First-principles data

Formula  Space group  System  Functional  Remark  Distance from Pt to C (the nearest C) [Å]  Stretching force constant between Pt and C (the nearest C) [eV/Å²]  Distance from Pt to C (the 2nd to 3rd nearest C) [Å]  Stretching force constant between Pt and C (the 2nd to 3rd nearest C) [eV/Å²]  Distance from Pt to Si (the 2 nearest Si) [Å]  Stretching force constant between Pt and Si (the 2 nearest Si) [eV/Å²]
3C-SiC  F-43m  interstitial Pt, charge +2  HSE06  from a small supercell, whose images affect the defect strongly  1.85  27.9  2.15  10.3  2.19  17.1